Simulation summary

With r2SCAN, we obtain for LiAg3TiSe3S [R3m] (remark: doubtful: the cell and its end members may not have kept one structure) an E_mix (ref. LiAg3TiSe4 and LiAg3TiS4, both P-43m) of -0.809 meV atom⁻¹. With SevenNet-0+D3(BJ) (machine-learned potential), we obtain for Ag3 Li1 S3 Se1 Ti1 [#160] (remark: doubtful: the cell and its end members may not have kept one structure) an E_mix (ref. LiAg3TiSe4 and LiAg3TiS4, both P-43m) of -9.57 meV atom⁻¹.